Computed values

Calculations on the (110) surface of La2PdGa in P4/mmm (7.7 Å film) with HSE06 hybrid DFT yield a calculated band gap of 0.00 eV.

Calculations on a Sb substitutional on Si (Sb_{Si}) (site 7 of 11) in Si11C3 in Cm (1 in 33) with GGA-PBEsol yield a substitution energy of 1.31 eV.

With DFT-LDA, we obtain for the (001) surface of CoPTe in P213 (5.8 Å film) an electron affinity of 4.75 eV.

With TASK, we obtain for SnHfSe3 in P21/m a hole mass (harmonic mean over directions) of 0.359 m_e.

Calculations on LaPdAuAg in R3m with GGA-PBEsol yield a bulk modulus of 87 GPa.

With HSE06 hybrid DFT, we obtain for the (010) surface of IrTe5 in C2/m (8.1 Å film) a calculated band gap of 0.00 eV.

With HSE06 hybrid DFT, we obtain for a neutral Sb-on-In antisite (Sb_{In}) (site 2 of 3) in In5Al2Sb7 in P1 (42-atom cell) (remark: doubtful) a calculated widest gap near the Fermi level of 0.418 eV.

With r2SCAN meta-GGA, we obtain for the (100) surface of ordered Ba0.5Sr0.5WO4 in I-4m2 (11.8 Å film) an ionization potential of 7.52 eV.

Calculations on the (110) surface of Ta8Co in I4/mmm (20.3 Å film) with optB88-vdW yield a work function of 4.51 eV.

Calculations on the (010) surface of PtAg in Pmmn (9.4 Å film) with HSE06 hybrid DFT (remark: doubtful: the cells may differ in a second way, such as a distortion that only some of them made, so their differences needn't come from the stated change) yield a work function of 4.96 eV.

Calculations on a film, in (010) orientation, of AgInTiS3 (about 8 Å thick (on the ordered crystal's own axes), with Hg for the outermost In) with r2SCAN meta-GGA yield a calculated band gap of 0.00 eV.

Calculations on a Ga substitutional on Ge (Ga_{Ge}) (9-fold site) in Zr5Ge3 in Fmmm (1 in 12) with r2SCAN meta-GGA yield a lattice constant a of 10.06 Å, a lattice constant b of 10.06 Å, a lattice constant c of 12.51 Å, a mean distance from the doped site to its 9 nearest neighbours of 2.801 Å and a change in volume per atom of 0.115 %.